Computed values

According to DFT-r2SCAN, a neutral vacant Ga site (site 3 of 3) in As4Ga5Sb [I-4m2] (30-atom cell) has a mean outward NN displacement Δr around the defect of -0.317 Å and a max. displacement of host atoms of 0.482 Å.
At the DFT-HSE06 level, the (010) surface of CaRh2B2 [Fddd] (6.9 Å film) shows a calculated electronic band gap of 0.0 eV.
According to r²SCAN+rVV10, AsFeMn [P-62m] has a net magnetic moment μ of 1.6 μ_B/atom.
According to DFT-r2SCAN, Ca substituting for Ba in Ba2LaPd4Sn3 [C222] (1 in 6) has a lattice constant a of 6.780 Å, a lattice parameter b of 6.792 Å, a cell length c of 11.11 Å, a mean dopant–neighbour distance over the 17 closest atoms of 3.632 Å and a relative change in volume per atom of -1.085 %.
At the r²SCAN+rVV10 level, a (100)-oriented surface of CoS3V [P21/m] (17.5 Å film) shows a surface energy σ of 1.2 J m⁻².
At the DFT-PBEsol level, GeSi9Sn4 [Cm] shows a D(E) averaged from about 0.4 eV below to about 0.4 eV above EF of 0.182 states/eV per atom.
According to DFT-PBEsol, a (101)-oriented surface of AuCa4Zn [P4/mmm] (10.5 Å film) has a workfunction of 2.7 eV.
According to SG4, substitutional Sn on the Ta site in 2H-tantalum(IV) selenide [P63/mmc] (1 in 8) (remark: doubtful: the cell's symmetry or starting geometry may have kept it from a lower structure) has a D(E) averaged from about 0.4 eV below to about 0.4 eV above EF of 0.621 states/eV per atom.
At the DFT-HSE06 level, substitutional Zr on the Sr site in Si3SrZn4 [P4/mmm] (1 in 4) shows a D(E) averaged from about 0.4 eV below to about 0.4 eV above EF of 0.209 states/eV per atom.
According to HSE03, substitutional Te on the S site (next to 1 Sb) in a sheet of S2Sb (1 in 20) (remark: doubtful: the cells may differ in a second way, such as a distortion that only some of them made, so their differences needn't come from the stated change) has a conduction band minimum below the vacuum level of 3.3 eV.
According to TM, Sn substituting for Ga (site 2 of 3) in InGa5Sb6 [P2] (1 in 10) (remark: doubtful: it includes the strain energy of another functional's geometry) has a substitution energy of 0.7 eV.
At the TM level, substitutional As on the Ge site in GeHf3Ru4 [Pmmm] (1 in 4) (remark: doubtful: it includes the strain energy of another functional's geometry) shows a substitution energy of 0.8 eV.